Simulation summary

Formula; Space group; System; Method; Remark; Result; experiment
MoSeTe; Cm, #8; atomically thin sheet, 2 layers; r²SCAN+rVV10; -; "mean NN distance 2.598 Å; separation of the outermost nuclei along the surface normal 10.63 Å; mean layer spacing 7.066 Å"; -
(10-10)-oriented PdNi₂ surface; P-3m1, #164; 9.1 Å film; PBE; doubtful; net magnetization 0.58 Bohr magnetons per atom; -
FeCoNi₂B₄; Pm, #6; neutral Ni antisite on the B site (site 3 of 4), 32-atom cell; r2SCAN; doubtful: the average over energy may be far from the value at the Fermi level itself, and can even change the other way; DOS within ~0.4 eV of EF 0.471 states/eV per atom; -
AlB₃N₄; Pm, #6; neutral H interstitial, 32-atom cell, from the pure elements; MACE-MPA-0 (machine-learned potential); doubtful: it includes the strain energy of another functional's geometry; ΔEf 1.01 eV; -
ZrO2; P42/nmc; -; r²SCAN+rVV10; -; "computed widest band gap in the vicinity of the Fermi level 4.591 eV; computed occupied-unoccupied gap 4.591 eV"; band gap = 5.8 eV (tetragonal)
(10-10)-oriented wurtzite aluminium antimonide surface; -; 11.3 Å film; LDA; -; VBM depth below vacuum 5.05 eV; AlSb (phase not stated): ionisation energy = 5.22 eV (photothreshold)
WSSe; P-6m2, #187; Nb atom occupying a W lattice site (next to 6 S), 1 in 8; PBE+D3(BJ); -; "a 3.240 Å; lattice constant c 12.32 Å; average of the 6 shortest interatomic distances from the doping site 2.451 Å; relative change in mean atomic volume 0.401 %"; -
In₆AsP₂Sb₃; P31m, #157; -; r2SCAN; -; "ω_max(Γ) of the simulation cell 300.2 1/cm; energy of mixing ΔE_mix (reference states: In₂PSb and In₂AsSb, both in space group P3m1) -0.887 meV per atom"; -
fergusonite lanthanum orthoniobate; -; -; PBEsol; -; shortest interatomic distance d_min 1.855 Å; -
Ca₆SiGeN₂; Fm-3m, #225; -; PBEsol; -; formation enthalpy -0.76 eV atom⁻¹; -
CrPCl; P3m1, #156; atomically thin sheet, 4 layers; LDA; -; cleavage energy 0.48 J/m²; -
NbW2S6; Cm; sheet, 2 layers; r²SCAN+D3(BJ); -; "mean NN distance 2.410 Å; separation of the outermost nuclei along the surface normal 9.193 Å; mean layer spacing 6.064 Å"; -
Na₆CdBr₈; Fm-3m, #225; -; PBEsol; -; "a 11.83 Å; D_calc 3.573 g/cm^3; mean NN distance 2.875 Å; average distance from Na to its 6 nearest neighbors 2.960 Å"; -
B₂NP; R3m, #160; -; PBEsol; -; "a 2.893 Å; lattice constant c 14.42 Å; D_calc 3.175 g/cm^3; mean NN distance 1.684 Å; average distance from P to its 4 nearest neighbors 1.875 Å"; -
HfSSe; P2₁/m, #11; atomically thin sheet, 1 layer; PBE+D3(BJ); -; VBM depth below vacuum 5.77 eV; -
calcium boride; Pm-3m, #221; Sr atom occupying a Ca lattice site, 1 in 8; PBE; -; ΔE_sub -0.27 eV; -
(001)-oriented B31 nickel monosilicide surface; -; 5.5 Å film; revPBE; -; DOS within ~0.2 eV of EF 0.578 states/eV per atom; -
PdPtS2; I4122; -; PET-OMat-S (machine-learned potential); -; bulk elastic modulus 102 GPa; -
CsRbSnCl₆; F-43m, #216; -; PBE; doubtful: it includes the strain energy of another functional's geometry; energy of mixing ΔE_mix (reference states: Rb₂SnCl₆ and Cs₂SnCl₆, both in space group Fm-3m) 1.720 meV per atom; -
(11-20)-oriented PtCu surface; P-6m2, #187; 4.1 Å film; PET-MAD-S 1.6 (machine-learned potential); -; surface formation energy 2.07 J/m²; -
vanadium(IV) oxide(B); -; (001) surface plane, 18.5 Å film; r2SCAN; -; work function 5.05 eV; VO2 (P21/c): work function = 4.81 eV
MgZnO₂; C2, #5; neutral Mg antisite on the Zn site (site 2 of 3), 36-atom cell, from the pure elements; PBEsol; -; ΔEf -2.38 eV; -
Ni2AuAlSb2; R3m; (11-20) surface, 6.2 Å film; LDA; -; work function 4.74 eV; -
(110)-oriented sphalerite zinc telluride surface; -; 6.6 Å film; bond-order (force field); -; surface formation energy 0.74 J/m²; surface energy = 0.56 J/m² ((110) face, fracture energy, fracture experiments)
face-centered cubic iridium; -; -; PBEsol; -; "ν_VRH 0.242; speed of sound (longitudinal, polycrystalline) 5.619 km/s; transverse acoustic velocity vT in polycrystalline form 3.277 km/s; Debye temperature ΘD from the average sound velocity 448.1 K"; Poisson's ratio = 0.26, longitudinal speed of sound = 5.38 km/s (298 K), transverse speed of sound = 3050 m/s, or 3.05 km/s (fcc), Debye temperature = 425 K (A1)
PbZnS₂; R3m, #160; -; PET-MAD-S 1.6 (machine-learned potential); -; formation enthalpy -0.74 eV atom⁻¹; -
SnGe2; P3m1; (11-20) surface, 6.3 Å film, hydrogen-capped; PBE; -; electron affinity (EA) 3.59 eV; -
(110)-oriented Cd₃Se₂Te surface; Cmc2₁, #36; 4.3 Å film; PBEsol; -; surface formation energy 0.24 J/m²; -
(100)-oriented theta-aluminum(III) oxide surface; -; 17.4 Å film; MS2; doubtful: it includes the strain energy of another functional's geometry; surface formation energy 0.82 J/m²; Al2O3 (phase not stated): mean surface energy = 0.9 J/m²
Nb2WCN2; P3m1; neutral O interstitial, 24-atom cell, from the pure elements; PBEsol; -; ΔEf 3.58 eV; -
(100)-oriented orthorhombic nickel monogermanide surface; Pnma, #62; 10.8 Å film; PBE; -; surface formation energy 1.70 J/m²; -
(100)-oriented silver orthothiophosphate surface; Pmn2₁, #31; 7.5 Å film; PBE; doubtful: it includes the strain energy of another functional's geometry; surface formation energy 0.21 J/m²; -